[DFT-PBE] trigonal HfMo5N6 in P-31m: DOS near E_F (about ±0.4 eV) = 0.480 states/eV per atom